According to r²SCAN+rVV10, a surface Al atom (bonded to 6 Ru and 3 Al, and to O of the adsorbate; 0.1 Å above the adsorbate-free surface's top heavy atom) beside intact adsorbed EtCOOH on clean RuAl(110) surface (coverage 1.00 per nm²) has a minimum bond distance r_min(Al–Ru) of 2.52 Å, a largest bond length d(Al–Ru) of 2.68 Å, a length of the shortest aluminum–aluminum bond of 2.95 Å, a longest Al-Al bond distance of 3.02 Å and an interatomic distance of the Al-O bond (substrate to adsorbate) of 1.93 Å.